Calculated properties

LuC8 [P6/mmm]; MACE-MPA-0 (machine-learned potential); shear modulus (VRH average): 101.4 GPa; polycrystalline Young's modulus (Hill): 266.8 GPa; C11: 743.9 GPa; C12: 131.9 GPa; C13: 76.53 GPa; C33: 309.3 GPa
Co2ZnSn [I4/mmm]; HSE06; calculated band gap: 0.00 eV